DFT results

We ran rev-vdW-DF2//r2SCAN+rVV10 on the etch step (*O)2SnF2 + HF(g) + H2O(g) → (*O)SnF3···*OH + H2O(g) (HF adding across the Sn-O back bond, with H2O as the proton's relay; once the site has reacted with 1 HF; Sn in place of the reacting Si atom; the site also has a dative bond to *OH) on α-cristobalite SiO2(101) with 4.9 single silanols per nm² (1.63 nm² cell) (remark: not checked against measurements) and found that its total binding energy of the two coadsorbed reactants relative to the free molecules and surface (negative if bound) is -1.65 eV.